Relaxed structures from a DFT study of Fe on Ge's site at the perfect screw dislocation in Ge (Fd-3m)

They can include metastable forms and reference structures, such as a clean host or a free molecule. Learned potentials proposed many of the starting structures, and made any amorphous part.

The defect in the dipole's cell (FeGe575, net moment 2 μB), relaxed in r2SCAN:
576
Lattice="21.2816 -19.7002 2.0054 20.7081 19.7002 -2.014 0 0 16.0607" pbc="T T T"
Ge 30.179 10.262 -1.015
Ge 27.843 9.498 -0.793
Ge 13.869 6.907 -0.655
Ge 13.871 9.366 -0.72
Ge 25.538 6.209 -0.589
Ge 16.189 10.208 -0.583
Ge 23.181 10.278 -0.575
Ge 25.488 13.591 -0.615
Ge 18.562 6.138 -0.486
Ge 20.877 6.98 -0.481
Ge 20.861 9.44 -0.527
Ge 16.183 12.67 -0.549
Ge 23.17 12.742 -0.52
Ge 18.499 13.508 -0.476
Ge 18.601 3.68 -0.335
Ge 18.47 15.967 -0.339
Ge 20.778 16.82 -0.317
Ge 20.709 19.276 -0.059
Ge 21.089 -0.405 0.041
Ge 16.462 0.383 -0.017
Ge 23.438 0.439 0.042
Ge 40.8 0.401 0.001
Ge 14.202 -0.47 0.059
Ge 5.835 0.471 0.085
Ge 30.054 0.593 0.163
Ge 21.09 -2.864 0.289
Ge 25.746 -3.649 0.45
Ge 14.122 -2.933 0.381
Ge 5.714 2.919 0.375
Ge 36.069 3.629 0.388
Ge 33.753 2.764 0.505
Ge 28.018 -2.693 0.647
Ge 8.047 3.669 0.634
Ge 11.831 -6.289 0.746
Ge 11.842 -3.87 0.67
Ge 8.046 6.149 0.739
Ge 30.451 -6.96 0.884
Ge 31.367 6.989 0.857
Ge 31.368 9.446 0.94
Ge 30.457 -9.432 0.961
Ge 10.357 9.424 1.019
Ge 9.477 -6.979 1.078
Ge 10.36 6.955 1.097
Ge 32.764 -6.153 1.235
Ge 29 3.908 1.234
Ge 29.016 6.314 1.178
Ge 12.693 10.2 1.24
Ge 32.752 -3.67 1.337
Ge 26.681 10.29 1.273
Ge 26.676 12.759 1.339
Ge 7.065 -2.774 1.436
Ge 12.759 2.802 1.411
Ge 26.801 2.786 1.431
Ge 15.055 6.11 1.402
Ge 24.372 6.993 1.44
Ge 17.363 9.403 1.441
Ge 24.359 9.459 1.414
Ge 15.005 13.488 1.445
Ge 22.053 6.158 1.531
Ge 17.376 6.943 1.493
Ge 19.681 10.242 1.48
Ge 19.668 12.701 1.525
Ge 21.983 13.542 1.511
Ge 4.75 -3.641 1.558
Ge 35.089 -2.929 1.587
Ge 15.079 3.648 1.556
Ge 10.761 -0.564 1.68
Ge 19.781 2.857 1.707
Ge 22.092 3.698 1.674
Ge 21.948 16 1.658
Ge 34.942 -0.482 1.879
Ge 17.565 -0.45 2.048
Ge 2.285 0.437 1.986
Ge 12.979 0.374 1.972
Ge 19.872 0.403 2.002
Ge 37.273 0.374 1.984
Fe 26.991 0.45 2.037
Ge 24.731 -0.36 2.111
Ge 6.975 -0.34 2.115
Ge 20.034 -16.843 2.27
Ge 22.341 -15.987 2.295
Ge 22.26 -3.689 2.331
Ge 17.606 -2.906 2.29
Ge 37.245 2.823 2.347
Ge 22.317 -13.529 2.434
Ge 19.963 -6.995 2.449
Ge 15.296 -3.749 2.39
Ge 24.566 -2.823 2.401
Ge 4.542 3.738 2.389
Ge 17.656 -12.763 2.473
Ge 24.633 -12.689 2.515
Ge 17.649 -10.3 2.528
Ge 19.968 -9.457 2.489
Ge 15.308 -6.205 2.527
Ge 22.28 -6.15 2.466
Ge 15.334 -13.603 2.559
Ge 24.63 -10.229 2.553
Ge 26.947 -6.93 2.639
Ge 10.629 -2.89 2.616
Ge 32.516 3.62 2.637
Ge 12.993 -9.486 2.73
Ge 26.947 -9.388 2.698
Ge 12.995 -7.037 2.74
Ge 29.291 -3.65 2.727
Ge 29.278 -6.128 2.83
Ge 29.822 0.591 2.787
Ge 9.203 3.008 2.768
Ge 32.532 6.097 2.785
Ge 30.177 10.264 3.006
Ge 9.105 0.598 3.051
Ge 33.972 -7.045 3.237
Ge 8.301 -6.128 3.158
Ge 30.151 2.982 3.16
Ge 11.55 6.117 3.177
Ge 8.317 -3.653 3.281
Ge 11.556 3.646 3.32
Ge 27.856 7.007 3.259
Ge 13.862 9.402 3.3
Ge 27.846 9.472 3.256
Ge 31.589 -2.873 3.366
Ge 25.559 6.118 3.411
Ge 13.874 6.936 3.366
Ge 16.189 10.217 3.431
Ge 23.176 10.269 3.433
Ge 25.484 13.577 3.387
Ge 25.602 3.614 3.494
Ge 18.553 6.13 3.524
Ge 20.871 6.97 3.525
Ge 20.857 9.431 3.483
Ge 16.176 12.676 3.463
Ge 23.167 12.732 3.489
Ge 18.492 13.516 3.54
Ge 36.269 -3.753 3.587
Ge 3.543 -2.838 3.626
Ge 16.274 2.82 3.623
Ge 38.579 -2.911 3.689
Ge 23.268 2.858 3.694
Ge 18.588 3.67 3.67
Ge 18.464 15.977 3.677
Ge 20.771 16.824 3.701
Ge 38.516 -0.454 3.929
Ge 27.717 -0.59 4.001
Ge 3.377 -0.394 3.982
Ge 21.051 -0.434 4.025
Ge 16.326 0.374 3.998
Ge 23.355 0.403 3.985
Ge 33.837 0.37 3.987
Ge 40.822 0.4 3.985
Ge 20.687 19.278 3.981
Ge 14.002 -0.485 4.106
Ge 5.637 0.458 4.066
Ge 23.518 -16.81 4.275
Ge 18.853 -16.032 4.313
Ge 18.768 -3.734 4.316
Ge 21.075 -2.885 4.298
Ge 31.558 -0.528 4.26
Ge 18.791 -6.192 4.449
Ge 14.118 -2.935 4.394
Ge 5.712 2.921 4.392
Ge 36.048 3.64 4.416
Ge 18.827 -13.571 4.459
Ge 25.806 -13.505 4.526
Ge 21.144 -12.727 4.453
Ge 21.135 -10.267 4.499
Ge 23.454 -9.431 4.547
Ge 16.476 -7.032 4.521
Ge 23.443 -6.971 4.501
Ge 25.739 -3.689 4.46
Ge 14.155 -12.795 4.615
Ge 16.476 -9.492 4.552
Ge 25.764 -6.147 4.612
Ge 11.783 -3.685 4.646
Ge 33.722 2.801 4.555
Ge 28.128 -12.691 4.703
Ge 14.16 -10.336 4.687
Ge 28.127 -10.234 4.722
Ge 11.783 -6.165 4.747
Ge 28.088 -2.918 4.67
Ge 7.993 3.858 4.691
Ge 8.001 6.278 4.772
Ge 30.459 -6.984 4.909
Ge 31.353 6.944 4.866
Ge 31.355 9.413 4.95
Ge 30.455 -9.447 4.975
Ge 10.363 9.43 5.038
Ge 9.467 -6.968 5.104
Ge 10.356 6.969 5.107
Ge 32.812 -6.286 5.231
Ge 29.041 6.132 5.221
Ge 32.818 -3.863 5.299
Ge 29.038 3.647 5.316
Ge 12.692 10.215 5.285
Ge 26.663 10.308 5.282
Ge 7.074 -2.816 5.418
Ge 15.052 6.094 5.414
Ge 24.371 6.963 5.428
Ge 24.357 9.439 5.41
Ge 26.658 12.767 5.356
Ge 12.768 2.765 5.458
Ge 22.047 6.156 5.537
Ge 17.374 6.937 5.507
Ge 17.362 9.4 5.454
Ge 19.683 10.24 5.491
Ge 19.67 12.702 5.534
Ge 15.01 13.488 5.468
Ge 21.988 13.546 5.521
Ge 4.754 -3.662 5.559
Ge 35.096 -2.935 5.595
Ge 26.714 2.875 5.575
Ge 15.086 3.626 5.574
Ge 9.075 0.55 5.695
Ge 19.771 2.853 5.709
Ge 22.083 3.697 5.674
Ge 21.957 16.008 5.668
Ge 35.116 -0.47 5.888
Ge 17.558 -0.456 6.006
Ge 6.857 -0.388 5.981
Ge 19.85 0.398 5.973
Ge 26.797 0.437 5.996
Ge 37.393 0.374 5.983
Ge 24.479 -0.401 6.06
Ge 12.862 0.33 6.134
Ge 2.282 0.434 6.052
Ge 20.039 -16.847 6.279
Ge 22.346 -15.998 6.306
Ge 22.248 -3.699 6.343
Ge 17.592 -2.911 6.295
Ge 37.262 2.818 6.347
Ge 22.322 -13.539 6.448
Ge 15.286 -3.759 6.407
Ge 24.56 -2.851 6.405
Ge 4.539 3.736 6.402
Ge 17.65 -12.76 6.491
Ge 24.637 -12.699 6.531
Ge 17.646 -10.3 6.546
Ge 19.964 -9.459 6.507
Ge 19.956 -7 6.469
Ge 15.302 -6.218 6.533
Ge 22.271 -6.158 6.484
Ge 15.329 -13.599 6.587
Ge 24.628 -10.242 6.57
Ge 9.205 2.874 6.636
Ge 12.977 -9.499 6.713
Ge 26.955 -9.435 6.711
Ge 12.979 -7.037 6.703
Ge 26.946 -6.974 6.658
Ge 32.496 3.639 6.694
Ge 29.286 -3.726 6.771
Ge 10.63 -3.019 6.78
Ge 32.519 6.113 6.816
Ge 29.275 -6.18 6.867
Ge 31.67 -0.612 6.935
Ge 30.173 10.25 7.015
Ge 10.733 -0.61 7.068
Ge 8.279 -6.127 7.182
Ge 31.627 -3.024 7.236
Ge 11.53 6.115 7.188
Ge 27.837 7.022 7.226
Ge 27.839 9.474 7.24
Ge 33.97 -7.027 7.301
Ge 8.277 -3.657 7.328
Ge 11.516 3.639 7.307
Ge 13.87 9.366 7.311
Ge 30.187 2.872 7.357
Ge 25.527 6.178 7.444
Ge 13.87 6.907 7.376
Ge 16.188 10.208 7.447
Ge 23.184 10.269 7.437
Ge 25.488 13.589 7.412
Ge 18.562 6.136 7.538
Ge 20.878 6.976 7.539
Ge 20.862 9.437 7.497
Ge 16.182 12.67 7.48
Ge 23.17 12.736 7.499
Ge 36.271 -3.754 7.597
Ge 3.563 -2.841 7.632
Ge 16.291 2.827 7.647
Ge 25.539 3.718 7.575
Ge 18.498 13.508 7.553
Ge 38.575 -2.909 7.713
Ge 23.23 2.884 7.714
Ge 18.599 3.678 7.685
Ge 18.469 15.968 7.689
Ge 20.777 16.821 7.711
Ge 33.815 0.322 7.862
Ge 38.504 -0.455 7.98
Ge 3.515 -0.393 8.004
Ge 20.971 -0.427 8.035
Ge 16.462 0.381 8.002
Ge 23.262 0.43 8.002
Ge 40.794 0.403 8.019
Ge 20.704 19.277 7.963
Ge 14.201 -0.471 8.083
Ge 27.843 -0.41 8.088
Ge 5.835 0.471 8.116
Ge 23.512 -16.808 8.3
Ge 18.862 -16.026 8.321
Ge 18.756 -3.729 8.327
Ge 21.062 -2.881 8.308
Ge 30.05 0.554 8.33
Ge 14.119 -2.936 8.409
Ge 5.714 2.919 8.406
Ge 36.065 3.623 8.418
Ge 18.833 -13.568 8.469
Ge 21.148 -12.725 8.463
Ge 21.139 -10.267 8.512
Ge 16.464 -7.031 8.539
Ge 23.447 -6.969 8.515
Ge 18.779 -6.189 8.463
Ge 25.745 -3.676 8.473
Ge 33.749 2.759 8.537
Ge 25.808 -13.506 8.551
Ge 14.144 -12.776 8.636
Ge 16.47 -9.491 8.569
Ge 23.456 -9.427 8.56
Ge 25.767 -6.137 8.617
Ge 28.063 -2.835 8.641
Ge 14.143 -10.307 8.701
Ge 11.839 -3.875 8.7
Ge 8.049 3.668 8.666
Ge 28.122 -12.673 8.773
Ge 28.125 -10.221 8.773
Ge 11.828 -6.295 8.775
Ge 8.047 6.147 8.773
Ge 30.466 -6.992 8.937
Ge 31.35 6.974 8.894
Ge 30.464 -9.453 9.004
Ge 31.359 9.435 8.972
Ge 9.473 -6.988 9.107
Ge 10.36 6.955 9.137
Ge 10.358 9.425 9.065
Ge 28.996 6.281 9.225
Ge 32.777 -6.172 9.265
Ge 28.985 3.86 9.302
Ge 12.696 10.196 9.275
Ge 26.679 10.292 9.298
Ge 32.779 -3.692 9.363
Ge 12.763 2.801 9.443
Ge 15.058 6.109 9.433
Ge 24.353 9.471 9.434
Ge 26.676 12.76 9.366
Ge 7.065 -2.775 9.465
Ge 17.38 6.941 9.522
Ge 24.359 7.012 9.459
Ge 17.365 9.401 9.47
Ge 19.684 10.24 9.507
Ge 15.009 13.485 9.479
Ge 21.983 13.539 9.535
Ge 4.749 -3.642 9.586
Ge 35.107 -2.936 9.615
Ge 26.708 2.918 9.592
Ge 15.084 3.647 9.587
Ge 22.045 6.168 9.56
Ge 19.667 12.7 9.553
Ge 10.768 -0.564 9.713
Ge 19.765 2.858 9.736
Ge 22.069 3.709 9.705
Ge 21.947 15.999 9.685
Ge 34.978 -0.485 9.886
Ge 2.281 0.439 10.012
Ge 12.989 0.373 10.005
Ge 19.835 0.405 10.033
Ge 37.296 0.376 10.001
Ge 26.623 0.46 9.97
Ge 17.541 -0.453 10.08
Ge 24.371 -0.401 10.06
Ge 6.976 -0.341 10.145
Ge 20.033 -16.842 10.296
Ge 22.34 -15.987 10.323
Ge 17.598 -2.91 10.32
Ge 15.29 -3.753 10.42
Ge 22.234 -3.701 10.354
Ge 24.539 -2.847 10.406
Ge 37.254 2.825 10.372
Ge 4.542 3.74 10.419
Ge 22.317 -13.528 10.464
Ge 17.653 -12.767 10.503
Ge 24.633 -12.688 10.546
Ge 19.963 -9.462 10.519
Ge 19.953 -7.002 10.479
Ge 22.267 -6.158 10.494
Ge 15.331 -13.608 10.59
Ge 17.645 -10.304 10.559
Ge 24.631 -10.228 10.584
Ge 15.301 -6.21 10.557
Ge 10.631 -2.891 10.646
Ge 26.948 -9.384 10.73
Ge 26.952 -6.926 10.672
Ge 32.548 3.648 10.672
Ge 12.985 -9.495 10.761
Ge 12.989 -7.044 10.77
Ge 29.309 -3.657 10.764
Ge 9.206 3.006 10.799
Ge 32.546 6.117 10.819
Ge 29.289 -6.129 10.869
Ge 30.102 0.607 10.955
Ge 30.178 10.273 11.037
Ge 9.107 0.596 11.081
Ge 8.301 -6.128 11.186
Ge 30.198 3.018 11.224
Ge 11.554 6.115 11.211
Ge 33.977 -7.05 11.274
Ge 8.318 -3.653 11.31
Ge 27.845 7.031 11.293
Ge 13.866 9.402 11.335
Ge 27.846 9.489 11.286
Ge 31.624 -2.894 11.387
Ge 11.559 3.643 11.353
Ge 13.878 6.935 11.4
Ge 25.483 13.581 11.414
Ge 25.523 6.214 11.464
Ge 20.857 9.434 11.515
Ge 16.192 10.215 11.464
Ge 23.175 10.277 11.462
Ge 16.178 12.675 11.498
Ge 23.165 12.737 11.517
Ge 36.274 -3.756 11.622
Ge 25.536 3.762 11.579
Ge 18.554 6.13 11.558
Ge 20.871 6.974 11.561
Ge 18.494 13.515 11.571
Ge 38.583 -2.912 11.722
Ge 3.542 -2.837 11.655
Ge 16.276 2.82 11.659
Ge 23.24 2.897 11.735
Ge 18.59 3.67 11.709
Ge 18.464 15.976 11.712
Ge 20.772 16.821 11.733
Ge 27.981 -0.338 11.89
Ge 38.528 -0.453 11.955
Ge 3.373 -0.393 12.01
Ge 16.336 0.375 12.045
Ge 23.278 0.445 12.045
Ge 33.974 0.378 12.022
Ge 40.83 0.401 12.013
Ge 20.686 19.277 12.014
Ge 14.01 -0.485 12.146
Ge 21.004 -0.419 12.07
Ge 5.634 0.458 12.095
Ge 23.518 -16.808 12.304
Ge 18.86 -16.028 12.341
Ge 18.769 -3.729 12.346
Ge 21.074 -2.874 12.33
Ge 31.763 -0.567 12.301
Ge 14.121 -2.934 12.427
Ge 5.712 2.921 12.422
Ge 36.072 3.651 12.445
Ge 18.832 -13.567 12.488
Ge 21.149 -12.72 12.482
Ge 21.141 -10.259 12.529
Ge 23.453 -6.953 12.528
Ge 18.792 -6.187 12.479
Ge 25.742 -3.636 12.48
Ge 25.806 -13.503 12.556
Ge 14.166 -12.783 12.646
Ge 16.48 -9.486 12.582
Ge 23.46 -9.416 12.576
Ge 16.478 -7.026 12.552
Ge 25.773 -6.105 12.631
Ge 28.054 -2.762 12.599
Ge 33.756 2.808 12.578
Ge 28.128 -12.687 12.735
Ge 14.166 -10.327 12.718
Ge 11.786 -3.682 12.678
Ge 7.993 3.858 12.72
Ge 28.127 -10.228 12.754
Ge 11.786 -6.161 12.778
Ge 8.002 6.278 12.801
Ge 31.361 6.964 12.895
Ge 30.449 -9.428 13.019
Ge 30.452 -6.956 12.958
Ge 31.361 9.429 12.98
Ge 9.47 -6.962 13.134
Ge 10.356 6.971 13.138
Ge 10.362 9.434 13.068
Ge 29.044 6.17 13.247
Ge 32.815 -6.29 13.268
Ge 32.815 -3.871 13.344
Ge 29.045 3.696 13.345
Ge 12.691 10.217 13.319
Ge 26.661 10.325 13.312
Ge 7.075 -2.815 13.447
Ge 15.055 6.093 13.447
Ge 26.659 12.778 13.386
Ge 12.771 2.763 13.491
Ge 17.376 6.937 13.541
Ge 24.355 7.018 13.483
Ge 17.365 9.4 13.487
Ge 24.348 9.476 13.455
Ge 19.685 10.241 13.524
Ge 15.009 13.489 13.502
Ge 4.755 -3.66 13.587
Ge 35.098 -2.936 13.631
Ge 26.706 2.957 13.583
Ge 15.089 3.625 13.608
Ge 22.045 6.169 13.58
Ge 19.672 12.702 13.567
Ge 21.991 13.545 13.554
Ge 9.074 0.55 13.724
Ge 22.082 3.709 13.729
Ge 21.959 16.007 13.7
Ge 19.775 2.858 13.755
Ge 35.182 -0.473 13.941
Ge 26.803 0.514 13.859
Ge 6.855 -0.388 14.009
Ge 37.44 0.378 14.028
Ge 17.579 -0.449 14.064
Ge 24.511 -0.373 14.054
Ge 2.28 0.434 14.083
Ge 19.878 0.407 14.051
Ge 12.863 0.329 14.169
Ge 20.043 -16.844 14.309
Ge 22.35 -15.994 14.335
Ge 17.602 -2.905 14.331
Ge 15.294 -3.752 14.441
Ge 22.257 -3.682 14.373
Ge 24.567 -2.821 14.432
Ge 37.275 2.823 14.381
Ge 4.539 3.738 14.432
Ge 22.326 -13.533 14.478
Ge 17.661 -12.751 14.521
Ge 19.971 -9.449 14.537
Ge 19.965 -6.989 14.497
Ge 22.28 -6.143 14.511
Ge 15.343 -13.588 14.617
Ge 24.641 -12.69 14.561
Ge 17.654 -10.29 14.575
Ge 24.633 -10.229 14.599
Ge 15.308 -6.21 14.564
Ge 12.984 -9.487 14.744
Ge 26.958 -9.413 14.737
Ge 12.985 -7.028 14.734
Ge 26.948 -6.944 14.678
Ge 9.204 2.874 14.666
Ge 32.532 3.66 14.708
Ge 29.23 -3.577 14.773
Ge 10.632 -3.017 14.81
Ge 32.536 6.131 14.839
Ge 29.251 -6.08 14.891
Ge 31.732 -0.599 14.922
Ge 10.732 -0.608 15.098
Ge 8.281 -6.121 15.212
Ge 11.531 6.111 15.215
Ge 33.968 -7.024 15.341
Ge 31.607 -2.998 15.264
Ge 11.515 3.637 15.335
Ge 27.843 7.053 15.253
Ge 8.279 -3.653 15.359
Ge 30.226 2.932 15.363
Ge 36.265 -3.754 15.636
Ge 25.567 3.76 15.61
Ge 38.573 -2.91 15.748
Ge 3.564 -2.841 15.662
Ge 16.293 2.828 15.683
Ge 23.272 2.885 15.749
Ge 33.846 0.334 15.89
Ge 38.513 -0.456 16.033
Ge 3.515 -0.393 16.035
Ge 27.796 -0.219 16.003
Ge 23.512 -16.807 16.331
Ge 18.871 -16.02 16.353
Ge 18.777 -3.713 16.36
Ge 18.84 -13.562 16.501
Ge 21.154 -12.718 16.494
Ge 21.145 -10.259 16.542
Ge 23.455 -6.954 16.544
Ge 18.793 -6.175 16.494
Ge 25.808 -13.503 16.58
Ge 16.48 -9.479 16.599
Ge 23.462 -9.415 16.59
Ge 16.476 -7.019 16.569
Ge 25.776 -6.116 16.644
Ge 14.158 -12.761 16.663
Ge 14.153 -10.294 16.731
Ge 28.122 -12.667 16.799
Ge 28.124 -10.213 16.796
